{"formula": "low-density amorphous InGaZnO4 (5.53 g/cm³)", "case": "In atom (neighbours O at 2.01, 2.14 and 2.23 Å; nearest metal Zn at 2.61 Å; 2.96 Å from the defect) with the most spin in its sphere at an O vacancy holding one H (charge 0; as H on metal; the missing O was bonded to 3 In and 1 Ga; nearest metals Ga at 1.9 Å, In at 2.6 Å, In at 2.6 Å, In at 3.2 Å and Ga at 3.2 Å)", "xc": "LAK on r2SCAN geometries", "remark": "a learned potential made the glass; this form is never the stable one in HSE06", "s-projected atomic spin population (PAW sphere) [electrons]": 0.154, "p-orbital spin population in the atom's PAW sphere [electrons]": 0.107, "atomic d spin population ρ_d within the PAW radius [electrons]": -0.002}
{"formula": "aqueous oxidation of the Si-Si bond of Si(SiH3)(OH)2-SiH3 (a cluster model of silicon) by H2O2 with F⁻", "case": "3 additional explicit water molecules, 1 M preassociated etchant, stepwise oxidation", "xc": "r2SCAN-D4/SMD//B3LYP-D4", "remark": "this method missed its lab check; in ωB97M-V/SMD it lies below a neighboring minimum, so is no barrier from that side", "G(TS1) − G(separated reactants) for Si–O bond formation with H transfer at 25 °C [kJ/mol]": 43.2}
{"formula": "atomic chlorine on the bare Au(111) surface", "case": "coverage of 0.86 nm⁻²", "xc": "r2SCAN+rVV10", "remark": "this method missed its lab check; the real surface's reconstruction is left out", "adsorption energy E_ads (negative = exothermic) [eV]": -2.69, "binding energy relative to ½ Cl2 (negative = more stable than ½ Cl2) [eV]": -1.38}
{"formula": "Rh2Si", "sg": "Pnma", "case": "off-stoichiometric, +0.2 at.% Si", "xc": "RPBE + transition-state theory with r2SCAN vibrations", "remark": "the same calculation in r2SCAN missed its lab check on diffusion in compounds; a lower path may exist", "diffusion activation energy Q of Rh along [100] for net transport, not tracer diffusion, at 300 °C [eV]": 1.44, "log10 D_Rh (cm²/s) at 100 °C, ∥ a, net transport, not tracer": -24.2, "log10 D_Rh (cm²/s) at 300 °C, ∥ a, net transport, not tracer": -17.4, "log10 D_Rh (cm²/s) at 400 °C, ∥ a, net transport, not tracer": -15.5}